GGA-PBEsol run on Co₄Ni₃Ge₂ (P3̄m1, trigonal) finished: calculated band gap Eg = 0.00 eV